First-principles data

## K2NaInI4 (P2/m)
PET-MAD-S 1.6 (machine-learned potential) results
formation energy: -1.45 eV per atom

## NbHf2SiC4 (P3m1)
PBEsol results
formation energy: -0.05 eV per atom